Relaxed structures from a DFT study of Mo on Si's site in SiC (F-43m)

They can include metastable forms and reference structures, such as a clean host or a free molecule. Learned potentials proposed many of the starting structures, and made any amorphous part.

A periodic cell (C108MoSi107, net moment 2 μB), relaxed in HSE06:
216
Lattice="0 13.0701 0 -13.0701 0 0 0 0 13.0701" pbc="T T T"
Si -8.713 0 0
Si -4.357 0 0
Mo 0 0 0
Si -10.866 2.204 0.002
Si -6.535 2.18 0
Si -8.704 4.366 0
Si -4.366 4.366 0
Si 0 4.357 0
Si -10.89 6.535 0
Si -6.535 6.535 0
Si -2.18 6.535 0
Si -8.704 8.704 0
Si -4.366 8.704 0
Si 0 8.713 0
Si -6.535 10.89 0
Si -2.204 10.866 0.002
C -7.624 1.09 1.09
C -3.271 1.091 1.091
C -9.783 3.287 1.093
C -5.448 3.27 1.09
C -1.091 3.271 1.091
C -11.98 5.446 1.09
C -3.27 5.448 1.09
C -7.62 5.45 1.091
C -9.8 7.622 1.09
C -5.451 7.619 1.091
C -1.09 7.624 1.09
C -11.979 9.799 1.091
C -7.622 9.8 1.09
C -3.287 9.783 1.093
C -9.799 11.979 1.091
C -5.446 11.98 1.09
C -11.899 1.171 1.171
C -1.171 11.899 1.171
Si -10.866 0.002 2.204
Si -6.535 0 2.18
Si -13.068 2.204 2.204
Si -8.708 2.182 2.182
Si -4.361 2.181 2.181
Si -10.888 4.362 2.182
Si -6.535 4.359 2.18
Si -2.181 4.361 2.181
Si -8.711 6.535 2.18
Si -4.359 6.535 2.18
Si 0 6.535 2.18
Si -10.889 8.709 2.181
Si -6.535 8.711 2.18
Si -2.182 8.707 2.182
Si -8.71 10.889 2.181
Si -4.363 10.888 2.182
Si -0.002 10.866 2.204
Si -2.204 13.068 2.204
C -9.783 1.093 3.287
C -5.448 1.09 3.27
C -1.091 1.091 3.271
C -11.978 3.287 3.287
C -7.622 3.271 3.271
C -3.269 3.269 3.269
C -9.8 5.449 3.271
C -5.446 5.446 3.269
C -1.09 5.448 3.27
C -11.98 7.622 3.27
C -7.624 7.624 3.269
C -3.271 7.621 3.271
C -9.801 9.801 3.269
C -5.449 9.799 3.271
C -1.093 9.783 3.287
C -11.979 11.979 3.271
C -7.622 11.98 3.27
C -3.287 11.977 3.287
Si -8.704 0 4.366
Si -4.366 0 4.366
Si 0 0 4.357
Si -10.888 2.182 4.363
Si -6.535 2.18 4.359
Si -2.181 2.181 4.361
Si -8.712 4.358 4.358
Si -4.358 4.358 4.358
Si 0 4.366 4.366
Si -10.89 6.535 4.359
Si -6.535 6.535 4.358
Si -2.18 6.535 4.359
Si -8.712 8.712 4.358
Si -4.358 8.712 4.358
Si 0 8.704 4.366
Si -10.889 10.889 4.361
Si -6.535 10.89 4.359
Si -2.182 10.888 4.363
C -11.98 1.09 5.446
C -3.27 1.09 5.448
C -9.8 3.271 5.449
C -5.446 3.269 5.446
C -1.09 3.27 5.448
C -7.623 5.447 5.447
C -3.269 5.446 5.446
C -9.801 7.624 5.446
C -5.447 7.623 5.447
C -11.98 9.8 5.448
C -7.624 9.801 5.446
C -3.271 9.799 5.449
C -9.8 11.98 5.448
C -1.09 11.98 5.446
C -7.62 1.09 5.451
C -11.98 5.45 5.451
C -1.091 7.619 5.451
C -5.451 11.979 5.451
Si -10.89 0 6.535
Si -6.535 0 6.535
Si -2.18 0 6.535
Si -8.711 2.18 6.535
Si -4.359 2.18 6.535
Si 0 2.18 6.535
Si -10.89 4.359 6.535
Si -6.535 4.358 6.535
Si -2.18 4.359 6.535
Si -8.712 6.535 6.535
Si -4.358 6.535 6.535
Si 0 6.535 6.535
Si -10.89 8.711 6.535
Si -6.535 8.712 6.535
Si -2.18 8.711 6.535
Si -8.711 10.89 6.535
Si -4.359 10.89 6.535
Si 0 10.89 6.535
C -9.8 1.09 7.622
C -5.451 1.09 7.62
C -1.09 1.09 7.624
C -11.98 3.27 7.622
C -7.624 3.269 7.624
C -3.271 3.271 7.622
C -9.801 5.446 7.624
C -5.447 5.447 7.623
C -1.091 5.45 7.62
C -11.98 7.619 7.62
C -7.623 7.623 7.623
C -3.269 7.624 7.624
C -9.8 9.799 7.622
C -5.446 9.801 7.624
C -1.09 9.8 7.622
C -11.98 11.98 7.624
C -7.62 11.979 7.62
C -3.27 11.98 7.622
Si -8.704 0 8.704
Si -4.366 0 8.704
Si 0 0 8.713
Si -10.889 2.181 8.71
Si -6.535 2.18 8.711
Si -2.182 2.182 8.708
Si -8.712 4.358 8.712
Si -4.358 4.358 8.712
Si 0 4.366 8.704
Si -10.89 6.535 8.711
Si -6.535 6.535 8.712
Si -2.18 6.535 8.711
Si -8.712 8.712 8.712
Si -4.358 8.712 8.712
Si 0 8.704 8.704
Si -10.888 10.888 8.708
Si -6.535 10.89 8.711
Si -2.181 10.889 8.71
C -11.979 1.091 9.799
C -7.622 1.09 9.8
C -3.287 1.093 9.783
C -9.801 3.269 9.801
C -5.449 3.271 9.8
C -1.093 3.287 9.783
C -11.98 5.448 9.8
C -7.624 5.446 9.801
C -3.271 5.449 9.8
C -9.8 7.621 9.8
C -5.446 7.624 9.801
C -1.09 7.622 9.8
C -11.978 9.783 9.783
C -7.622 9.799 9.8
C -3.269 9.801 9.801
C -9.783 11.977 9.783
C -5.448 11.98 9.8
C -1.091 11.979 9.799
Si -6.535 0 10.89
Si -2.204 0.002 10.866
Si -8.71 2.181 10.889
Si -4.363 2.182 10.888
Si -0.002 2.204 10.866
Si -10.889 4.361 10.889
Si -6.535 4.359 10.89
Si -2.182 4.362 10.888
Si -8.711 6.535 10.89
Si -4.359 6.535 10.89
Si 0 6.535 10.89
Si -10.888 8.707 10.888
Si -6.535 8.711 10.89
Si -2.181 8.709 10.889
Si -13.068 10.866 10.866
Si -8.708 10.888 10.888
Si -4.361 10.889 10.889
Si -10.866 13.068 10.866
C -1.171 1.171 11.899
C -11.899 11.899 11.899
C -9.799 1.091 11.979
C -5.446 1.09 11.98
C -11.979 3.271 11.979
C -7.622 3.27 11.98
C -3.287 3.287 11.978
C -9.8 5.448 11.98
C -1.09 5.446 11.98
C -5.451 5.45 11.98
C -11.98 7.624 11.98
C -7.62 7.619 11.98
C -3.27 7.622 11.98
C -9.783 9.783 11.977
C -5.448 9.8 11.98
C -1.091 9.799 11.979
C -7.624 11.98 11.98
C -3.271 11.979 11.979
Si -2.204 2.204 13.068
Si -10.866 10.866 13.068

A periodic cell (C108MoSi107, charge +2), relaxed in HSE06:
216
Lattice="0 13.0701 0 -13.0701 0 0 0 0 13.0701" pbc="T T T"
Si -10.895 2.175 -0.001
Si -6.535 2.175 0
Si -2.175 2.175 0.001
Si -8.716 4.357 0
Si -4.354 4.357 0
Si 0 4.357 0
Si -10.895 6.538 0.001
Si -6.535 6.538 0
Si -2.175 6.538 -0.001
Si -8.716 8.717 0.001
Si -4.354 8.717 -0.001
Si 0 8.715 0
Si -10.894 10.892 0
Si -6.535 10.892 0
Si -2.176 10.892 0
Si -8.716 13.067 -0.001
Si -4.354 13.067 0.001
Si 0 13.068 0
C -11.982 1.088 1.089
C -7.625 1.087 1.087
C -3.267 1.088 1.09
C -9.805 3.267 1.087
C -5.446 3.267 1.089
C -1.088 3.266 1.088
C -11.982 5.447 1.088
C -7.625 5.446 1.089
C -3.266 5.446 1.087
C -9.803 7.625 1.09
C -5.446 7.626 1.087
C -1.089 7.625 1.089
C -11.981 9.803 1.089
C -7.625 9.804 1.088
C -3.267 9.803 1.089
C -9.803 11.98 1.089
C -5.445 11.98 1.088
C -1.089 11.981 1.089
Si -8.724 2.168 2.165
Si -4.355 2.176 2.17
Si -0.001 2.175 2.175
Si -10.901 4.353 2.17
Si -6.535 4.357 2.165
Si -2.17 4.361 2.17
Si -8.716 6.537 2.17
Si -4.347 6.545 2.165
Si 0.001 6.538 2.175
Si -10.894 8.715 2.177
Si -6.531 8.722 2.17
Si -2.174 8.717 2.174
Si -8.716 10.891 2.175
Si -4.354 10.893 2.175
Si 0 10.892 2.176
Si -10.896 13.066 2.174
Si -6.539 13.061 2.17
Si -2.177 13.068 2.177
C -9.805 1.087 3.266
C -5.443 1.084 3.262
C -1.09 1.088 3.267
C -11.983 3.267 3.266
C -7.627 3.265 3.26
C -3.263 3.264 3.262
C -9.808 5.449 3.262
C -5.443 5.448 3.26
C -1.087 5.446 3.266
C -11.981 7.625 3.267
C -7.627 7.629 3.263
C -3.266 7.626 3.266
C -9.803 9.802 3.267
C -5.446 9.805 3.266
C -1.089 9.803 3.267
C -11.982 11.98 3.267
C -7.625 11.979 3.266
C -3.267 11.981 3.267
Si -6.566 2.138 4.317
Si -10.906 2.168 4.347
Si -8.753 4.326 4.317
Si -4.317 4.387 4.317
Si -2.165 6.545 4.347
Si -6.504 6.575 4.317
Si -4.347 8.727 4.347
Si -8.724 13.056 4.347
Si -2.17 2.176 4.355
Si 0 4.357 4.354
Si -10.9 6.537 4.355
Si -8.716 8.722 4.355
Si 0.001 8.717 4.354
Si -10.895 10.891 4.354
Si -6.535 10.892 4.354
Si -2.175 10.893 4.354
Si -4.355 13.061 4.355
Si -0.001 13.067 4.354
C -11.983 1.087 5.446
C -7.627 1.082 5.443
C -3.262 1.084 5.443
C -5.414 3.235 5.414
C -9.81 3.265 5.443
C -1.089 3.267 5.446
C -11.981 5.446 5.446
C -3.26 5.448 5.443
C -7.656 5.478 5.414
C -9.808 7.629 5.443
C -5.443 7.631 5.443
C -1.087 7.626 5.446
C -11.982 9.804 5.445
C -7.625 9.803 5.446
C -3.266 9.805 5.446
C -9.805 11.979 5.446
C -5.446 11.98 5.446
C -1.088 11.98 5.445
Si -8.754 2.138 6.504
Si 0 2.175 6.535
Si -10.905 4.357 6.535
Mo -6.535 4.357 6.535
Si -2.165 4.357 6.535
Si 0 6.538 6.535
Si -4.317 6.575 6.504
Si -10.901 8.722 6.539
Si -6.535 8.726 6.535
Si -2.17 8.722 6.531
Si -8.716 10.892 6.535
Si -4.354 10.892 6.535
Si 0 10.892 6.535
Si -10.901 13.061 6.531
Si -6.535 13.057 6.535
Si -2.17 13.061 6.539
Si -4.317 2.138 6.566
Si -8.754 6.575 6.566
C -9.808 1.084 7.627
C -5.443 1.082 7.627
C -1.087 1.087 7.625
C -11.981 3.267 7.625
C -3.26 3.265 7.627
C -9.81 5.448 7.627
C -1.089 5.446 7.625
C -11.983 7.626 7.625
C -7.627 7.631 7.627
C -3.263 7.629 7.627
C -9.805 9.805 7.625
C -5.446 9.803 7.625
C -1.088 9.804 7.625
C -11.982 11.98 7.625
C -7.625 11.98 7.625
C -3.266 11.979 7.625
C -7.656 3.235 7.656
C -5.414 5.478 7.656
Si -10.9 2.176 8.716
Si -2.165 2.168 8.724
Si 0 4.357 8.716
Si -10.906 6.545 8.724
Si -2.17 6.537 8.716
Si -8.724 8.727 8.724
Si -4.355 8.722 8.716
Si -0.001 8.717 8.716
Si -10.895 10.893 8.716
Si -6.535 10.892 8.716
Si -2.175 10.891 8.716
Si -8.716 13.061 8.716
Si -4.347 13.056 8.724
Si 0.001 13.067 8.716
Si -6.504 2.138 8.753
Si -4.317 4.326 8.753
Si -8.754 4.387 8.753
Si -6.566 6.575 8.753
C -11.981 1.088 9.803
C -7.627 1.084 9.808
C -3.266 1.087 9.805
C -9.808 3.264 9.808
C -5.443 3.265 9.81
C -1.087 3.267 9.805
C -11.983 5.446 9.805
C -7.627 5.448 9.81
C -3.262 5.449 9.808
C -9.805 7.626 9.805
C -5.443 7.629 9.808
C -1.09 7.625 9.803
C -11.982 9.803 9.803
C -7.625 9.805 9.805
C -3.267 9.802 9.803
C -9.803 11.981 9.803
C -5.446 11.979 9.805
C -1.089 11.98 9.803
Si -8.716 2.176 10.9
Si -4.347 2.168 10.906
Si 0.001 2.175 10.895
Si -10.901 4.361 10.901
Si -6.535 4.357 10.905
Si -2.17 4.353 10.901
Si -8.724 6.545 10.906
Si -4.355 6.537 10.9
Si -0.001 6.538 10.895
Si -10.896 8.717 10.896
Si -6.539 8.722 10.901
Si -2.177 8.715 10.894
Si -8.716 10.893 10.895
Si -4.354 10.891 10.895
Si 0 10.892 10.894
Si -10.894 13.068 10.894
Si -6.531 13.061 10.901
Si -2.174 13.066 10.896
C -9.803 1.088 11.981
C -5.446 1.087 11.983
C -1.089 1.088 11.982
C -11.982 3.266 11.982
C -7.625 3.267 11.981
C -3.266 3.267 11.983
C -9.805 5.446 11.983
C -5.446 5.446 11.981
C -1.088 5.447 11.982
C -11.982 7.625 11.982
C -7.625 7.626 11.983
C -3.267 7.625 11.981
C -9.803 9.803 11.982
C -5.445 9.804 11.982
C -1.089 9.803 11.981
C -11.981 11.981 11.981
C -7.625 11.98 11.982
C -3.267 11.98 11.982

A periodic cell (C108MoSi107, charge +2), relaxed in HSE06:
216
Lattice="0 13.0701 0 -13.0701 0 0 0 0 13.0701" pbc="T T T"
Si -8.701 0 -0.001
Si -4.37 0 -0.001
Mo 0 0 -0.001
Si -6.535 2.181 -0.001
Si -2.219 2.218 0.03
Si -4.366 4.365 0.003
Si 0 4.369 -0.001
Si -10.889 6.535 -0.001
Si -6.535 6.535 -0.001
Si -2.181 6.535 -0.001
Si -8.705 8.704 0.003
Si 0 8.7 -0.001
Si -10.852 10.852 0.03
Si -6.535 10.889 -0.001
C -11.949 1.121 1.121
C -7.624 1.089 1.089
C -3.275 1.092 1.091
C -9.798 3.272 1.092
C -5.448 3.269 1.089
C -1.092 3.274 1.091
C -11.981 5.446 1.089
C -7.623 5.447 1.09
C -3.27 5.448 1.089
C -9.801 7.622 1.089
C -5.447 7.623 1.09
C -1.09 7.624 1.089
C -11.978 9.795 1.091
C -7.622 9.8 1.089
C -3.273 9.797 1.092
C -1.121 11.949 1.121
C -9.796 11.978 1.091
C -5.446 11.98 1.089
Si -6.535 0 2.181
Si -2.219 0.03 2.218
Si -8.705 2.18 2.18
Si -4.371 2.188 2.188
Si -0.031 2.218 2.218
Si -10.89 4.365 2.18
Si -6.536 4.36 2.181
Si -2.189 4.37 2.188
Si -8.71 6.534 2.181
Si -4.36 6.536 2.181
Si 0 6.535 2.181
Si -10.882 8.699 2.188
Si -6.534 8.71 2.181
Si -2.181 8.705 2.18
Si -13.04 10.851 2.218
Si -8.7 10.881 2.188
Si -4.365 10.889 2.18
Si -10.852 13.039 2.218
C -9.798 1.092 3.272
C -5.448 1.089 3.269
C -1.092 1.092 3.274
C -11.978 3.272 3.272
C -7.625 3.268 3.268
C -3.27 3.269 3.269
C -9.802 5.445 3.268
C -5.447 5.446 3.268
C -1.09 5.448 3.269
C -11.981 7.622 3.269
C -7.624 7.623 3.268
C -3.268 7.624 3.268
C -9.801 9.8 3.269
C -5.446 9.802 3.268
C -1.092 9.797 3.272
C -11.978 11.978 3.274
C -7.622 11.98 3.269
C -3.273 11.978 3.272
Si -4.366 0.004 4.365
Si 0 0 4.369
Si -10.89 2.18 4.365
Si -6.536 2.181 4.359
Si -2.189 2.188 4.37
Si -8.712 4.358 4.358
Si -4.361 4.361 4.36
Si -0.004 4.365 4.365
Si -10.889 6.534 4.359
Si -6.535 6.535 4.358
Si -2.181 6.536 4.359
Si -13.066 8.704 4.365
Si -8.709 8.709 4.36
Si -4.359 8.711 4.358
Si -10.882 10.881 4.37
Si -6.534 10.889 4.359
Si -2.181 10.889 4.365
Si -8.705 13.066 4.365
C -11.981 1.089 5.446
C -7.623 1.09 5.446
C -3.27 1.089 5.447
C -9.802 3.268 5.445
C -5.447 3.268 5.446
C -1.09 3.269 5.447
C -11.98 5.447 5.446
C -7.624 5.446 5.445
C -3.268 5.446 5.446
C -9.802 7.623 5.446
C -5.446 7.624 5.445
C -1.09 7.623 5.446
C -11.981 9.8 5.447
C -7.624 9.802 5.446
C -3.268 9.802 5.445
C -9.801 11.98 5.447
C -5.447 11.98 5.446
C -1.09 11.98 5.446
Si -10.889 0 6.534
Si -6.535 0 6.534
Si -2.181 0 6.534
Si -8.71 2.181 6.533
Si -4.36 2.181 6.535
Si 0 2.181 6.534
Si -10.889 4.36 6.533
Si -6.535 4.359 6.534
Si -2.181 4.36 6.535
Si -8.711 6.535 6.534
Si -4.359 6.535 6.534
Si 0 6.535 6.534
Si -10.889 8.71 6.535
Si -6.535 8.711 6.534
Si -2.181 8.71 6.533
Si -8.71 10.889 6.535
Si -4.36 10.889 6.533
Si 0 10.889 6.534
C -9.801 1.089 7.621
C -5.447 1.09 7.622
C -1.09 1.089 7.623
C -11.981 3.269 7.621
C -7.624 3.268 7.623
C -3.268 3.268 7.624
C -9.802 5.446 7.623
C -5.446 5.446 7.623
C -1.09 5.447 7.622
C -11.98 7.623 7.622
C -7.624 7.624 7.623
C -3.268 7.623 7.623
C -9.802 9.802 7.624
C -5.447 9.802 7.623
C -1.09 9.8 7.621
C -11.981 11.98 7.623
C -7.623 11.98 7.622
C -3.27 11.98 7.621
Si -8.705 0.004 8.704
Si 0 0 8.7
Si -10.882 2.188 8.699
Si -6.534 2.181 8.709
Si -2.181 2.18 8.704
Si -13.066 4.365 8.704
Si -8.709 4.361 8.709
Si -4.359 4.358 8.711
Si -10.889 6.536 8.709
Si -6.535 6.535 8.711
Si -2.181 6.534 8.709
Si -8.712 8.711 8.711
Si -4.361 8.709 8.709
Si -0.004 8.704 8.704
Si -10.89 10.889 8.704
Si -6.536 10.889 8.709
Si -2.189 10.881 8.699
Si -4.366 13.066 8.704
C -11.978 1.092 9.795
C -7.622 1.089 9.8
C -3.273 1.092 9.797
C -9.801 3.269 9.8
C -5.446 3.268 9.801
C -1.092 3.272 9.797
C -11.981 5.448 9.8
C -7.624 5.446 9.801
C -3.268 5.445 9.801
C -9.802 7.624 9.801
C -5.447 7.623 9.801
C -1.09 7.622 9.8
C -11.978 9.797 9.797
C -7.625 9.802 9.801
C -3.27 9.8 9.8
C -9.798 11.978 9.797
C -5.448 11.98 9.8
C -1.092 11.978 9.795
Si -10.852 0.03 10.851
Si -6.535 0 10.888
Si -13.04 2.218 10.851
Si -8.7 2.188 10.881
Si -4.365 2.18 10.889
Si -10.882 4.37 10.881
Si -6.534 4.36 10.888
Si -2.181 4.365 10.889
Si -8.71 6.536 10.888
Si -4.36 6.534 10.888
Si 0 6.535 10.888
Si -10.89 8.705 10.889
Si -6.536 8.71 10.888
Si -2.189 8.699 10.881
Si -8.705 10.889 10.889
Si -4.371 10.881 10.881
Si -0.031 10.852 10.851
Si -2.218 13.039 10.851
C -1.121 1.121 11.948
C -11.949 11.949 11.948
C -9.796 1.092 11.978
C -5.446 1.089 11.98
C -11.978 3.274 11.978
C -7.622 3.269 11.98
C -3.273 3.272 11.977
C -9.801 5.448 11.98
C -5.447 5.447 11.979
C -1.09 5.446 11.98
C -11.981 7.624 11.98
C -7.623 7.623 11.979
C -3.27 7.622 11.98
C -9.798 9.797 11.977
C -5.448 9.8 11.98
C -1.092 9.795 11.978
C -7.624 11.98 11.98
C -3.275 11.978 11.978
Si -10.852 2.218 13.039
Si -2.219 10.852 13.039
Si -8.705 4.365 13.065
Si -4.366 8.704 13.065

A periodic cell (C108MoSi107, charge +1, net moment 1 μB), relaxed in HSE06:
216
Lattice="0 13.0701 0 -13.0701 0 0 0 0 13.0701" pbc="T T T"
Si -8.708 0 -0.001
Si -4.363 0 -0.001
Mo 0 0 -0.001
Si -6.535 2.179 -0.001
Si -2.202 2.201 0.011
Si -4.362 4.362 0.001
Si 0 4.362 -0.001
Si -10.891 6.535 -0.001
Si -6.535 6.535 -0.001
Si -2.18 6.535 -0.001
Si -8.708 8.708 0.001
Si 0 8.707 -0.001
Si -10.869 10.868 0.011
Si -6.535 10.89 -0.001
C -7.625 1.089 1.089
C -3.27 1.091 1.089
C -9.798 3.272 1.093
C -5.447 3.269 1.088
C -1.091 3.27 1.089
C -11.981 5.445 1.089
C -7.623 5.447 1.089
C -3.269 5.447 1.088
C -9.801 7.623 1.088
C -5.447 7.623 1.089
C -1.089 7.624 1.089
C -11.979 9.8 1.089
C -7.623 9.801 1.088
C -3.273 9.797 1.093
C -9.8 11.979 1.089
C -5.446 11.981 1.089
C -11.936 1.134 1.166
C -1.135 11.936 1.166
Si -6.535 0 2.18
Si -2.213 0.016 2.215
Si -8.707 2.179 2.182
Si -4.364 2.184 2.183
Si -0.016 2.213 2.215
Si -10.891 4.363 2.182
Si -6.535 4.359 2.179
Si -2.185 4.364 2.183
Si -8.711 6.535 2.179
Si -4.359 6.535 2.179
Si 0 6.535 2.18
Si -10.886 8.706 2.183
Si -6.535 8.711 2.179
Si -2.179 8.707 2.182
Si -13.054 10.857 2.215
Si -8.706 10.885 2.183
Si -4.363 10.891 2.182
Si -10.857 13.054 2.215
C -9.789 1.091 3.283
C -5.447 1.09 3.268
C -1.094 1.094 3.278
C -11.979 3.281 3.283
C -7.623 3.269 3.268
C -3.269 3.269 3.268
C -9.801 5.447 3.268
C -5.447 5.446 3.267
C -1.09 5.447 3.268
C -11.98 7.623 3.268
C -7.624 7.623 3.267
C -3.269 7.623 3.268
C -9.801 9.801 3.268
C -5.447 9.801 3.268
C -1.092 9.789 3.283
C -11.976 11.976 3.278
C -7.623 11.98 3.268
C -3.281 11.979 3.283
Si -4.367 0.002 4.367
Si 0 0 4.365
Si -10.889 2.181 4.365
Si -6.535 2.181 4.358
Si -2.186 2.186 4.368
Si -8.711 4.359 4.357
Si -4.36 4.359 4.358
Si -0.002 4.367 4.367
Si -10.889 6.535 4.358
Si -6.535 6.535 4.357
Si -2.181 6.535 4.358
Si -13.068 8.703 4.367
Si -8.711 8.71 4.358
Si -4.359 8.711 4.357
Si -10.884 10.884 4.368
Si -6.535 10.889 4.358
Si -2.182 10.888 4.365
Si -8.703 13.068 4.367
C -11.98 1.09 5.447
C -7.62 1.09 5.448
C -3.271 1.091 5.449
C -9.8 3.27 5.446
C -5.447 3.269 5.445
C -1.091 3.271 5.449
C -11.98 5.45 5.448
C -7.624 5.446 5.445
C -3.269 5.447 5.445
C -9.801 7.623 5.445
C -5.447 7.623 5.445
C -1.091 7.62 5.448
C -11.979 9.799 5.449
C -7.623 9.801 5.445
C -3.27 9.8 5.446
C -9.799 11.979 5.449
C -5.45 11.979 5.448
C -1.09 11.98 5.447
Si -10.889 0 6.534
Si -6.535 0 6.534
Si -2.181 0 6.534
Si -8.71 2.181 6.533
Si -4.361 2.181 6.536
Si 0 2.181 6.534
Si -10.889 4.36 6.533
Si -6.535 4.358 6.534
Si -2.181 4.36 6.536
Si -8.712 6.535 6.534
Si -4.359 6.535 6.534
Si 0 6.535 6.534
Si -10.889 8.709 6.536
Si -6.535 8.711 6.534
Si -2.181 8.709 6.533
Si -8.71 10.889 6.536
Si -4.361 10.889 6.533
Si 0 10.889 6.534
C -9.799 1.091 7.62
C -5.45 1.09 7.621
C -1.09 1.09 7.622
C -11.979 3.271 7.62
C -7.623 3.269 7.623
C -3.27 3.27 7.622
C -9.801 5.447 7.623
C -5.447 5.446 7.624
C -1.091 5.45 7.621
C -11.98 7.62 7.621
C -7.624 7.623 7.624
C -3.269 7.623 7.623
C -9.8 9.8 7.622
C -5.447 9.801 7.623
C -1.091 9.799 7.62
C -11.98 11.98 7.622
C -7.62 11.979 7.621
C -3.271 11.979 7.62
Si -8.703 0.002 8.702
Si 0 0 8.704
Si -10.884 2.186 8.701
Si -6.535 2.181 8.711
Si -2.182 2.181 8.704
Si -13.068 4.367 8.702
Si -8.711 4.359 8.711
Si -4.359 4.359 8.712
Si -10.889 6.535 8.711
Si -6.535 6.535 8.712
Si -2.181 6.535 8.711
Si -8.711 8.711 8.712
Si -4.36 8.71 8.711
Si -0.002 8.703 8.702
Si -10.889 10.888 8.704
Si -6.535 10.889 8.711
Si -2.186 10.884 8.701
Si -4.367 13.068 8.702
C -11.976 1.094 9.791
C -7.623 1.09 9.801
C -3.281 1.091 9.786
C -9.801 3.269 9.8
C -5.447 3.269 9.801
C -1.092 3.281 9.786
C -11.98 5.447 9.801
C -7.624 5.446 9.802
C -3.269 5.447 9.801
C -9.801 7.623 9.801
C -5.447 7.623 9.802
C -1.09 7.623 9.801
C -11.979 9.789 9.786
C -7.623 9.801 9.801
C -3.269 9.801 9.8
C -9.789 11.979 9.786
C -5.447 11.98 9.801
C -1.094 11.976 9.791
Si -10.857 0.016 10.853
Si -6.535 0 10.889
Si -13.054 2.213 10.853
Si -8.706 2.184 10.886
Si -4.363 2.179 10.886
Si -10.886 4.364 10.886
Si -6.535 4.359 10.89
Si -2.179 4.363 10.886
Si -8.711 6.535 10.89
Si -4.359 6.535 10.89
Si 0 6.535 10.889
Si -10.891 8.707 10.886
Si -6.535 8.711 10.89
Si -2.185 8.706 10.886
Si -8.707 10.891 10.886
Si -4.364 10.885 10.886
Si -0.016 10.857 10.853
Si -2.213 13.054 10.853
C -1.135 1.134 11.902
C -11.936 11.936 11.902
C -9.8 1.091 11.98
C -5.446 1.089 11.98
C -11.979 3.27 11.98
C -7.623 3.269 11.98
C -3.273 3.272 11.975
C -9.801 5.447 11.981
C -5.447 5.447 11.98
C -1.089 5.445 11.98
C -11.981 7.624 11.98
C -7.623 7.623 11.98
C -3.269 7.623 11.981
C -9.798 9.798 11.975
C -5.447 9.801 11.98
C -1.091 9.8 11.98
C -7.625 11.981 11.98
C -3.27 11.979 11.98
Si -10.869 2.201 13.058
Si -8.708 4.362 13.068
Si -4.362 8.708 13.068
Si -2.202 10.868 13.058
